Simulation summary

Formula; Space group; Case; Theory; Remark; Energy change ΔE on forming the pair from isolated defects [eV]
Sc₈HfGe₃N₃; No. 8; dopants on mutually distant sites; DFT (PBEsol); doubtful: the reference from which the result counts may be unsound; 0.190
Ta₇BiGa₄C₄ (tantalum bismuth gallium carbide); No. 164; dopants on mutually distant sites; hybrid DFT (HSE06); doubtful: it includes the strain energy of another functional's geometry; -0.290
Ti₂Cu₄Ag₄SeS₇; No. 5; closely spaced dopants; PET-MAD-S 1.6+D3(BJ) (machine-learned potential); -; -0.004
Ti₇BiGa₄N₄ (titanium bismuth gallium nitride); No. 8; closely spaced dopants; OFR2; doubtful: it includes the strain energy of another functional's geometry; -2.839
intermetallic V₈CdIr₇; No. 12; dopants on mutually distant sites; SevenNet-0 (machine-learned potential); doubtful: the cell, or its vacuum, may be too small for this result; 0.103
Al₃Ga₆As₅TeSb₃; No. 157; middle dopant pair; SCAN+rVV10; doubtful: it includes the strain energy of another functional's geometry; -0.013
Ti₃Ba₃PO₈; No. 1; dopants on mutually distant sites; r²SCAN+SOC; doubtful: it includes the strain energy of another functional's geometry; -1.664
Ga6Al9As2P10Sb3; P1; far pair; PET-OMat-S+D3(BJ) (machine-learned potential); -; 0.032
Cu₅Si₁₀Ge₂P₁₃; No. 8; closely spaced dopants; DFT (LDA); doubtful: it includes the strain energy of another functional's geometry; -0.621
ZnBa₂Si₂SO₆; No. 1; closely spaced dopants; DFT (PBEsol); -; 0.819
V₄O₉N; No. 1; middle dopant pair; HSE06+D3(BJ); doubtful: it includes the strain energy of another functional's geometry; -3.298
intermetallic Nb₄TaIr₁₁; No. 40; dopants on mutually distant sites; hybrid DFT (HSE06); doubtful: it includes the strain energy of another functional's geometry; 0.050
Nb₂Si₂₅C₂₇; No. 160; dopants on mutually distant sites; PET-OMat-S (machine-learned potential); -; 0.028
Mg₁₂CSe₁₁; No. 9; middle dopant pair; DFT (PBEsol); doubtful: the cells may be in different spin or electronic states, so their differences needn't come from the stated change; -0.447
intermetallic Pd₈TaIn₇; No. 107; closely spaced dopants; DFT (PBEsol); doubtful; -0.191
ScCu₅Ga₆Si (scandium copper gallium silicide); No. 1; middle dopant pair; hybrid DFT (HSE06); doubtful: it includes the strain energy of another functional's geometry; -0.028